Crystal, Symmetry, System, Method, Strain energy [meV per atom], Mean in-plane stress σ∥ (positive = tensile) [GPa]
trigonal Ta2Nb2CN, #156, "(11-20)-plane biaxial strain: +2%, cell clamped out of plane", PET-OMat-S (machine-learned potential), 18.01, 9.870